Q: What does HSE give for NaCu<sub>2</sub>VTe<sub>4</sub> [P-42m, no. 111]?
A: The energy of formation is -0.46 eV/atom.